crystal & system & method & remark & Arrhenius activation energy of molecular desorption at 250 °C [eV] & log10 of the frequency factor for molecular desorption in s⁻¹ at 250 °C & common logarithm of k$_{des}$ in s⁻¹ for the molecularly adsorbed species leaving intact at 150 °C & common logarithm of k$_{des}$ in s⁻¹ for the molecularly adsorbed species leaving intact at 250 °C & common logarithm of k$_{des}$ in s⁻¹ for the molecularly adsorbed species leaving intact at 350 °C \\
\hline
bare TiN(100) slab & tetrakis(dimethylamido)hafnium adsorbed on a full inhibitor layer of bis(dimethylamino)dimethylsilane (bound by SiMe2(NMe2)2 → SiC4H12N* + C2H6N*; 1.1 per nm²), less one molecule per cell,, supercell area of 1.78 nm² & transition-state theory on r2SCAN+rVV10 & not checked against measurements; with estimated vibrations & 3.10 & 24.4 & -12.6 & -5.5 & -0.7 \\